Computed values

InScAg2S4 (I-4), [001]–[100] shear strain: +3.6% / vdW-DF-C09 / elastic strain energy 0.906 meV atom⁻¹ / shear stress 0.361 GPa
rutile tin(IV) oxide, ε_biax = +1% in the (100) plane / DFT (PBEsol) / elastic strain energy 1.830 meV atom⁻¹ / mean in-plane normal stress in the tension-positive convention 2.540 GPa
D0a Cu3Ti, -1% uniaxial strain parallel to [100] / PET-OMAD-S (machine-learned potential) / elastic strain energy 0.900 meV atom⁻¹ / uniaxial stress (+ tensile, − compressive) -2.235 GPa
Sn3CdZnO8 (Cm), +0.5% uniaxial strain parallel to [010] / PET-MAD-S 1.6 (machine-learned potential) / elastic strain energy 0.217 meV atom⁻¹ / uniaxial stress (+ tensile, − compressive) 1.112 GPa
rock-salt lithium fluoride, +1.6% biaxial (110) strain at constant perpendicular cell length / DFT-LDA / elastic strain energy 1.621 meV atom⁻¹ / mean in-plane normal stress in the tension-positive convention 3.159 GPa
ε-SnAg3, -0.75% uniaxial strain parallel to [010] / HISS / elastic strain energy 0.293 meV atom⁻¹ / uniaxial stress (+ tensile, − compressive) -0.687 GPa
L12 CrPt3 (Pm-3m), +1.5% biaxial strain in the (001) plane, other dimensions held / PET-OMat-S (machine-learned potential) / elastic strain energy 9.083 meV atom⁻¹ / mean in-plane normal stress in the tension-positive convention 6.271 GPa
WC-type NbN (P-6m2), +4.5% shear strain between [11-20] and [1-100] / SevenNet-l3i5 (machine-learned potential) / elastic strain energy 10.18 meV atom⁻¹ / shear stress 6.544 GPa
Sn3Ge8Pb (P3m1), -2.25% biaxial (11-20) strain at constant perpendicular cell length / GFN1-xTB (tight binding) / elastic strain energy 12.63 meV atom⁻¹ / mean in-plane normal stress in the tension-positive convention -3.236 GPa
Ag3NbS2TeSe (Cm), -1% biaxial strain in the (001) plane / SevenNet-0 (machine-learned potential) / elastic strain energy 0.739 meV atom⁻¹ / mean in-plane normal stress in the tension-positive convention -0.401 GPa
AlGa2ScN4 (P3m1), ε_biax = -1.5% in the (0001) plane / OFR2 / elastic strain energy 6.728 meV atom⁻¹ / mean in-plane normal stress in the tension-positive convention -5.613 GPa
GaInNAs (R3m), ε_biax = -1% in the (0001) plane / DFT (PBEsol) / elastic strain energy 1.899 meV atom⁻¹ / mean in-plane normal stress in the tension-positive convention -1.488 GPa
Pt2PbSrBa2O6 (Cm), ε_biax = -0.8% in the (010) plane / SevenNet-l3i5 (machine-learned potential) / elastic strain energy 1.249 meV atom⁻¹ / mean in-plane normal stress in the tension-positive convention -1.438 GPa
GaNbO4 (F-43m), +1.5% uniaxial strain along [110] / N12 / elastic strain energy 0.783 meV atom⁻¹ / uniaxial stress (+ tensile, − compressive) 0.740 GPa
hexagonal La2O3 (P-3m1), -1.5% uniaxial strain along [1-100] / DFT-LDA / elastic strain energy 1.285 meV atom⁻¹ / uniaxial stress (+ tensile, − compressive) -1.716 GPa
Hf2Ge (I4/mcm), +3% uniaxial strain along [100] / MS0 / elastic strain energy 11.24 meV atom⁻¹ / uniaxial stress (+ tensile, − compressive) 6.258 GPa
Ba2CaO3 (C2/c), +3.6% shear strain between [001] and [010] / DFT (PBEsol) / elastic strain energy 1.881 meV atom⁻¹ / shear stress 0.840 GPa
AlGa4N2As3 (R3m), ε_biax = +1% in the (0001) plane / PET-OMat-S (machine-learned potential) / elastic strain energy 1.717 meV atom⁻¹ / mean in-plane normal stress in the tension-positive convention 1.451 GPa
WSTe (R3m), ε_biax = -1% in the (0001) plane / rVV10 / elastic strain energy 2.747 meV atom⁻¹ / mean in-plane normal stress in the tension-positive convention -1.989 GPa
CdBaOSe (P63mc), +1.5% biaxial (0001) strain at constant perpendicular cell length / DFT-LDA / elastic strain energy 4.971 meV atom⁻¹ / mean in-plane normal stress in the tension-positive convention 2.162 GPa
cubic perovskite potassium metatantalate, +1.5% uniaxial deformation along [110], cell otherwise fixed / PET-OMat-S (machine-learned potential) / elastic strain energy 3.020 meV atom⁻¹ / uniaxial stress (+ tensile, − compressive) 4.869 GPa
PtCs2F4Cl2 (I4/mmm), +2% uniaxial deformation along [001], cell otherwise fixed / DFT (PBEsol) / elastic strain energy 0.388 meV atom⁻¹ / uniaxial stress (+ tensile, − compressive) 0.270 GPa
TaP (I41md), -2.4% uniaxial strain along [001] / vdW-DF2 / elastic strain energy 5.876 meV atom⁻¹ / uniaxial stress (+ tensile, − compressive) -4.658 GPa
aluminium nitride (P42/mnm), +2% biaxial (110) strain at constant perpendicular cell length / DFT-LDA / elastic strain energy 12.95 meV atom⁻¹ / mean in-plane normal stress in the tension-positive convention 9.358 GPa